DFT results

Formula & Space group & System & Theory & Result \\
\hline
Fe$_2$Co$_2$Pd$_4$As$_3$P & Fmm2 & +2.4% shear strain between [010] and [001] & r2SCAN+rVV10 & density of states within about 0.4 eV of the Fermi energy 0.740 states/eV per atom; energy relative to the unstrained structure 0.670 meV atom⁻¹; shear stress component 0.691 GPa \\
K4AuCuAsP & Cm & at 3 GPa & GGA-PBEsol & average electron effective mass 0.28 m0 \\